DFT results

Formula, Symmetry, Theory, Magnetic moment per atom [Bohr magnetons per atom]
Pt2ThSe4, P42/mmc, r²SCAN, 0.0